First-principles data

We ran r2SCAN meta-GGA on a dangling bond on an O bonded to a single Ge, near the interface of GeO₂ on Ge(111) (d_int = 5.3 Å (in a-GeO₂, from interface #2)) (remark: one site in one model; shallow levels aren't counted) and found that its stable charge across the gap of Ge is -1 e.